{"formula": "PbPt2Si", "sg": "Pmc21", "xc": "PET-MAD-S 1.6 (machine-learned potential)", "volume per atom [Å³ per atom]": 19.7}
{"formula": "SiGe", "sg": "P3m1", "xc": "GFN1-xTB (tight binding)", "volume per atom [Å³ per atom]": 23.1}